Within HSE, TbCmV2O8 (I-4m2) (remark: 4f levels left out) is found to have a calculated direct band gap of 4.04 eV and a calculated E_g (with SOC) of 3.40 eV.